Calculated properties

* V5Si in Cmmm, (100) surface, 8.1 Å film: r2SCAN meta-GGA density of states within about 0.2 eV of the Fermi energy 0.905 states/eV per atom
* IrRh3 in Pmmm, (110) surface, 10.9-Å-thick slab: HSEsol+SOC (remark: doubtful: it includes the strain energy of another functional's geometry) surface energy γ 2.7 J m⁻²
* InGaAl2P4 in Amm2, Ti on the In site, 1/4 substitution: r2SCAN meta-GGA lattice parameter a 3.912 Å, unit-cell parameter b 7.886 Å, unit-cell edge length c 11.18 Å, average bond length at the dopant site (4 nearest neighbors) 2.429 Å, per-atom volume change ΔV/V_0 -0.668 %
* Ir3Co4 in R-3m, (11-20) surface, 5.2 Å film: r2SCAN meta-GGA work function 4.8 eV